First-principles data

Calculations on the H3C-Si-O-Si(NH)-OCH3 dimer structure at a strain of −1% with VASP (PBE, half hole) yield an oxygen 1s binding-energy shift ΔE_B of 0.59 eV and a Si(2p) core-electron binding energy shift at the left atom of 1.29 eV. Calculations on the O-bridged dimer structure H3C-Si-O-Si-NH2 with r2SCAN ΔSCF with a full core hole yield an oxygen 1s binding-energy shift ΔE_B of -0.86 eV and a Si(2p) core-electron binding energy shift at the left atom of 1.14 eV. With VASP (PBE, initial state), we obtain for the H2N–Si–O–Si(O)(O)–H dimer under +1% strain an oxygen 1s binding-energy shift ΔE_B of -0.22 eV and a Si 2p chemical shift for the right-hand atom of 1.34 eV. Calculations on H2N–Si–Si(O)–OCH3 dimers with Quantum ESPRESSO (PBE, equivalent core) yield an oxygen 1s binding-energy shift ΔE_B of 0.15 eV and a Si(2p) core-electron binding energy shift at the left atom of 0.51 eV. Calculations on F–Si(O)(O)–O–Si(CH2)–CH3 dimers at +1% strain with VASP (PBE, half hole) yield an oxygen 1s binding-energy shift ΔE_B of -0.08 eV and a Si 2p chemical shift for the right-hand atom of 1.23 eV. Calculations on the +1.5%-strained H3C–Si–Si(O)–H dimer configuration with VASP (PBE, initial state) yield an oxygen 1s binding-energy shift ΔE_B of -0.40 eV and a Si(2p) core-electron binding energy shift at the left atom of -0.15 eV. Calculations on the F–Si(O)–NH–Si–CH3 dimer structure at a strain of +1% with r2SCAN ΔSCF with a full core hole yield an oxygen 1s binding-energy shift ΔE_B of -0.93 eV, a Si(2p) core-electron binding energy shift at the left atom of 2.12 eV and a Si 2p chemical shift for the right-hand atom of 0.86 eV. With Quantum ESPRESSO (PBE, equivalent core), we obtain for the +1.5%-strained NC–Si(NH)–O–Si–H dimer structure an oxygen 1s binding-energy shift ΔE_B of -0.58 eV and a Si 2p chemical shift for the right-hand atom of 1.13 eV. Calculations on the Br–Si–Si–OH surface dimer with r2SCAN ΔSCF with a full core hole yield an oxygen 1s binding-energy shift ΔE_B of -0.21 eV and a Si(2p) core-electron binding energy shift at the left atom of 0.66 eV.